First-principles data

Formula & System & Method & Remark & Result \\
\hline
α-cristobalite SiO2(101) surface with 4.9 single silanol groups/nm² & reaction Mg-O-H* + SiMe3(NMe2) → Mg-O-SiMe3* + HNMe2 (next cycle's ligand exchange; following O-H* + MgCp2 → O-Mg(C5H5)* + CpH and then O-Mg(C5H5)* + H2O → O-Mg(OH)* + CpH; the grafted Mg is bonded to two O and one OH of the surface), simulation box cross-sectional area: 1.63 nm2 & HSE06-D3(BJ)//r²SCAN+rVV10 with a ωB97M-V cluster correction & r2SCAN+rVV10 missed its lab check on barriers; a higher saddle may lie on the way; other bonds change too; the reference surface relaxed to a lower form; the saddle covers only part of the step; the starting fragment isn't quite the equation's & reverse activation energy relative to the adsorbed products 1.12 eV; largest energy rise from any state to any later state along the reaction coordinate, including product desorption 0.87 eV \\
N-vacancy defect near the interface between Al2O3 and Al0.25Ga0.75N(0001) & 4.0 Å into the Al0.25Ga0.75N from interface 1, the Ga face, (0001), of Al0.25Ga0.75N against Al2O3, total charge +1, reaction: the N vacancy + H2 → 2 H on its cations & HSE06 & one path at one site in one model; the H2 is bound to the site; not checked against measurements & Ea,rev 1.82 eV \\
Ge(110), with one H on each top Ge atom & etch step (*Ge)(*GeH)GeI2 + HI(g) → (*Ge)GeI3 + *GeH2 (HI breaking the Ge-Ge chain bond; once the site has reacted with 1 HI), 1.36 nm² cell & rev-vdW-DF2//r²SCAN+rVV10 & r2SCAN+rVV10 missed its lab check on barriers; a higher saddle may lie on the way; a lower path may exist; other bonds change too; the saddle covers only a later part of the step; the saddle covers only part of the step & Ea,rev 1.77 eV \\
non-defective O atom near the interface of amorphous Al2O3 on SnO(001) & 3.8 Å into the amorphous Al2O3 from interface 2, total charge +1, reaction: O-H → H on another O, sought towards the channel's middle & HISS & one path at one site in one model; an end point may not be fully relaxed; the path dips below its end; not checked against measurements & Ea,rev 1.19 eV; reaction energy ΔEr (EFS − EIS) -0.17 eV \\
a Si dangling bond (backed by three O) near the interface of SiO2 on Si0.5Ge0.5(001) strained to Si & 3.6 Å into the amorphous SiO2 from interface 2, total charge 0, reaction: Si• + NH3 → Si-NH2 + H & r²SCAN & one path at one site in one model; the bonds that change differ from those named; an end point may not be fully relaxed; more than one step, with one saddle converged; the products have a lower arrangement; not checked against measurements & Ea,rev 0.11 eV \\
unbroken Si-O bond near the SiO2-on-4H-SiC(11-20) interface & 0.2 Å into the 4H-SiC from interface 1, total charge 0, reaction: Si-O + H2O → Si-OH + H-O & HISS & one path at one site in one model; may include a change elsewhere in the stack; the products have a lower arrangement; not checked against measurements & Ea,rev 1.40 eV; reaction energy ΔEr (EFS − EIS) 2.06 eV \\
a Si dangling bond (backed by two Si and one O) near the interface of HfSiO4 on Si(001) & 0.7 Å into the Si from interface 1, the upper (001) face of Si against HfSiO4, total charge 0, reaction: among the atoms of Si• + HCl, a step that breaks O-Hf and O-H and forms Si-H and Si-Cl & LC-ωPBE & one path at one site in one model; a more direct path may be much lower; not checked against measurements & Ea,rev 1.52 eV \\
Si0.5Ge0.5(100)-(2×1) slab with every dimer atom bonded to a single F & etch step (*Ge)(*GeF)(*Si)SiF + F(g) → (*Ge)(*GeF)SiF2 + *Si• (F• breaking the Si-Si back bond), Si site with initial d(Si–F) = 1.59 Å, d(Si–Si) = 2.36 Å, d(Si–Ge) = 2.39, 2.47 Å, 1.22 nm² supercell & HSE06-D3(BJ)//r²SCAN+rVV10 & this method missed its lab check on barriers; a barrierless path may exist; a structure isn't fully relaxed; its electronic state is in doubt; one random arrangement of the alloy; semilocal DFT tends to lower or remove radicals' barriers; the etchant has already bound at the start; the saddle covers only part of the step; the saddle may be that of another motion & reverse reaction barrier 1.13 eV \\
hydroxylated rutile SnO2(110) at terminal and bridging OH coverages of 4.7 and 4.7 per nm² & reaction O-ZnMe* + H2O → O-Zn(OH)* + CH4 (co-reactant's ligand exchange; following O-H* + ZnMe2 → O-ZnMe* + CH4; the grafted Zn is bonded to one O and one OH of the surface), slab model with a 1.29 nm² lateral cell & RPBE//r²SCAN+rVV10 & r2SCAN+rVV10 missed its lab check on barriers; other bonds change too; sensitive to the slab's thickness & reverse activation energy from the adsorbed products 1.35 eV \\
hydroxylated α-Al2O3(0001) with surface densities of 5.1 nm⁻² terminal OH and 5.1 nm⁻² bridging OH & etch step *Al + *OH + HBr(g) → *Al-Br + H2O(g) (HBr turning OH into H2O), simulation box with 1.37 nm² in-plane area & RPBE//r²SCAN+rVV10 & not checked against measurements; a barrierless path may exist; a higher saddle may lie on the way; other bonds change too; the saddle covers only a later part of the step; the saddle covers only part of the step & reverse activation energy relative to the adsorbed products 0.03 eV \\
model 3 of the (Si2O)≡Si• dangling bond near the Si(001)/SiO2 interface & 0.7 Å into the Si from interface 2, total charge 0, reaction: Si• + H2O → Si-OH + H & r²SCAN+rVV10 & one path at one site in one model; the bonds that change differ from those named; the released atom ends up bonded, not free; only one step of a longer route, starting from an intermediate; not checked against measurements & Ea,rev 0.91 eV \\
interfacial Ge dangling bond (Si₂Ge back-bonds) at SiO2 on unstrained Si0.75Ge0.25(001) & 1.4 Å into the Si0.75Ge0.25 from interface 1, total charge 0, reaction: Ge• + H2O → Ge-OH + H & LC-ωPBE & one path at one site in one model; the bonds that change differ from those named; the released atom ends up bonded, not free; more than one step, with one saddle converged; the products have a lower arrangement; not checked against measurements & Ea,rev 1.22 eV \\
missing O atom near the interface of amorphous HfO2 with amorphous InGaZnO4 & 5.6 Å into the amorphous HfO2 from interface 2, total charge +2, reaction: H in the O vacancy + H on a nearby anion → the vacancy + H2 & HSE06 & one path at one site in one model; the H2 is bound to the site; the end is hardly a minimum; only one step of a longer route, starting from an intermediate; not checked against measurements & Ea,rev 0.03 eV; reaction energy ΔEr (EFS − EIS) 0.19 eV \\
Cl-covered monoclinic HfO2(-111), 9.2 Cl atoms/nm² & ligand transfer Cl* + Al(CH3)3 → CH3* + AlCl(CH3)2, which hands CH3 to a top Hf atom (originally bonded to 4 O and 3 Cl), periodic surface cell, 1.31 nm² in area & HSE06-D3(BJ)//r²SCAN+rVV10 & r2SCAN+rVV10 missed its lab check on barriers; a far lower form of the product probably exists; a lower path may exist; includes the strain of a crowded layer & reverse activation energy from the adsorbed products 0.82 eV \\
O vacancy in the near-interface region of amorphous SiO2 on a single MoS2 layer & 3.2 Å into the amorphous SiO2 from interface 1, total charge +1, reaction: Si-H-Si → Si-Si + H on a nearby anion & r²SCAN+rVV10 & one path at one site in one model; the products have a lower arrangement; not checked against measurements & Ea,rev 1.71 eV; reaction energy ΔEr (EFS − EIS) 0.50 eV \\